DFT results

hexagonal YZnSn (space group #194), r2SCAN structure
functional: r2SCAN meta-GGA
mean Fermi velocity: 5.53 ×10⁵ m/s

Mg3Hg (space group R32), r2SCAN structure
functional: LAK
mean Fermi velocity: 7.57 ×10⁵ m/s

Pt3Sb2 (space group Ibam), r2SCAN structure, axes c < a < b
functional: HSE06 hybrid DFT
mean Fermi velocity: 8.55 ×10⁵ m/s

orthorhombic Al2Ti (space group #65), r2SCAN structure, axes a < c < b
functional: r2SCAN meta-GGA
mean Fermi velocity: 4.96 ×10⁵ m/s

orthorhombic TiOsSi (space group #46), r2SCAN structure, axes c < a < b
functional: DFT (PBEsol)
mean Fermi velocity: 2.78 ×10⁵ m/s

antiperovskite Ni3CdN, r2SCAN structure
functional: r2SCAN+SOC
mean Fermi velocity: 3.43 ×10⁵ m/s

cubic HfOs (space group #221), r2SCAN structure
functional: r2SCAN meta-GGA
mean Fermi velocity: 9.09 ×10⁵ m/s

hexagonal CaZnSi (space group #194), r2SCAN structure
functional: r2SCAN meta-GGA
mean Fermi velocity: 4.42 ×10⁵ m/s

hexagonal CaAgBi (space group #194), r2SCAN structure
functional: r2SCAN meta-GGA
remark: without dispersion, so weakly bound layers or chains may lie too far apart; its Fermi surface is small, so slight doping could change this greatly
mean Fermi velocity: 4.02 ×10⁵ m/s

orthorhombic ScFeB4 (space group #55), r2SCAN structure, axes c < a < b
functional: DFT (PBEsol)
mean Fermi velocity: 3.26 ×10⁵ m/s

NiSbSe (space group P213), r2SCAN structure
functional: DFT (PBEsol)
mean Fermi velocity: 4.01 ×10⁵ m/s

hexagonal ScZn2 (space group #194), r2SCAN structure
functional: DFT (PBEsol)
mean Fermi velocity: 2.88 ×10⁵ m/s

rhombohedral Ca3Ag2Al7 (space group #166), r2SCAN structure
functional: LAK
mean Fermi velocity: 7.49 ×10⁵ m/s

orthorhombic SrSn4 (space group #63), r2SCAN structure, axes a < c < b
functional: LAK
mean Fermi velocity: 9.09 ×10⁵ m/s

hexagonal HfIrSn (space group #189), r2SCAN structure
functional: r2SCAN+SOC
mean Fermi velocity: 6.38 ×10⁵ m/s

Zr3O (space group R32), r2SCAN structure
functional: r2SCAN+SOC
mean Fermi velocity: 2.52 ×10⁵ m/s